Calculated properties

Formula, System, Functional, Remark, Result
gaseous GaF(OH), name: fluoro(hydroxo)gallium, ωB97M-V without VV10//ωB97X-D3(BJ), -, electric dipole moment 3.48 D
sphalerite-type Al0.83Sc0.17N with Y occupying 4.17% of the cation sublattice, "fully relaxed Al38Sc8Y2N48 supercell, one special quasi-random structure", r²SCAN+rVV10, not checked against measurements, lattice parameter a 4.485 Å